First-principles data

Task: estimate the r2SCAN meta-GGA result for tetragonal Sc2VFe5B2 (P4/mbm, tetragonal).
Answer: mean Sc Bader volume 9.8 Å^3, mean V Bader volume 11.3 Å^3, mean Fe Bader volume 13.6 Å^3 and mean B Bader volume 10.0 Å^3

Task: estimate the r2SCAN meta-GGA result for tetragonal CrNi2Pd (P4/mmm, tetragonal).
Answer: average Bader charge of Cr 0.91 e, average Bader charge of Ni -0.14 e and average Bader charge of Pd -0.64 e